Ga2SeTe2 in Imm2, No. 44, [100] axis strained uniaxially by +1.5%; HSE06; electron effective mass m*: 0.16 m_0
Cl2HgMn in C2/m, No. 12; PBEsol; maximum local spin moment: 4.269 Bohr magnetons
Ag2Se2SiTe2Zn in C2, No. 5; r2SCAN; cell length a: 13.93 Å; unit-cell edge length b: 5.828 Å; length of lattice vector c: 5.787 Å; volumetric mass density: 5.581 g/cm³; average nearest-neighbor distance: 2.476 Å; β angle of the conventional unit cell: 113.8 degrees
MnNa2S4Sn in I-4, No. 82, at the lattice parameters of Na2MnSnSe4; vdW-DF-cx; maximum local spin moment: 4.430 Bohr magnetons
N3Sr3V in Cmcm, No. 63; vdW-DF-cx (remark: doubtful: it includes the strain energy of another functional's geometry); formation enthalpy: -1.33 eV/atom
Cd3MgSe4 in R3m, No. 160; PBEsol; mean atomic volume: 27.6 Å^3/atom
GePbSi3 in C2/m, No. 12; r2SCAN; mean bond length between the Pb site and its 4 nearest neighbours: 2.707 Å
HgP2 in P63/mmc, +3% biaxial strain in the (0001) plane; v2-sregTM; computed minimum direct energy gap: 0.680 eV